DFT results

Crystal & Space group & System & Method & Remark & Result \\
\hline
ScAgSe₂ & R3m, #160 & - & PET-OMAD-S (machine-learned potential) & - & volume 23 Å³ per atom \\
ZrMo₂S₈ & C2/m, #12 & - & r²SCAN+D3(BJ) & - & mean distance from the S site to its first shell of neighbours 2.219 Å \\
TaNbWMo & P4mm, #99 & - & PET-OMat-S (machine-learned potential) & - & bulk modulus 225 GPa \\
Pb₂HgSnTe₄ & P4mm, #99 & - & r2SCAN & - & density of states within about 0.2 eV of the Fermi level 0.270 states/eV per atom \\
AuSnSb & P3m1, #156 & at 6 gigapascals & PET-MAD-S 1.6 (machine-learned potential) & - & volume 23 Å³ per atom \\
ScAlB₂N₄ & Pm, #6 & - & HSE06 & - & computed smallest direct gap 3.576 eV \\
GeBi₂Te₄ & R-3m, #166 & uniaxially strained by -3.6% along [1-100], zero transverse strain & r²SCAN+rVV10 & - & energy relative to the unstrained cell 11.05 meV/atom; uniaxial stress, positive in tension -3.134 GPa \\
MnZn₂CoSe₄ & P-42m, #111 & - & r2SCAN & - & mean distance from Zn to its 4 nearest neighbours 2.507 Å \\
Cd4SSe2Te & R3m & +2% biaxial strain in the (10-10) plane, other dimensions held & Stillinger-Weber (force field) & without LO-TO splitting & top optical phonon 340 cm⁻¹ \\
Ti₂VSi₂ & P4/mbm, #127 & +1% uniaxial strain parallel to [110] & MACE-MPA-0 (machine-learned potential) & - & energy relative to the unstrained cell 1.064 meV/atom; uniaxial stress, positive in tension 2.322 GPa \\
V5Ga & Cmmm & - & r2SCAN & doubtful: two programs disagree under PBEsol & lattice constant b 12.27 Å \\
ScGa4N5 & I-4m2 & - & MS-PBEl & - & volume 12 Å³ per atom \\
awaruite (Ni₃Fe) & - & +1.2% (001) biaxial strain & MACE-MPA-0 (machine-learned potential) & - & lowest optical phonon at the zone centre (negative if imaginary) 183.1 cm⁻¹ \\
TaNb3AsP3 & Cm & - & PET-OMat-S (machine-learned potential) & - & bulk modulus 183 GPa \\
NiAs-type ScTe & P63/mmc & +2% biaxial strain in the (11-20) plane, other dimensions held & PBEsol & - & lowest optical phonon at the zone centre (negative if imaginary) 111.4 cm⁻¹ \\
Zn₂AlNO₂ & Cmc2₁, #36 & - & r2SCAN & - & lowest optical phonon at the zone centre (negative if imaginary) 116.5 cm⁻¹; mean lattice thermal conductivity at 300 K 25.36 W/(m K); mean lattice thermal conductivity at 300 K with a single isotope of each element 26.71 W/(m K) \\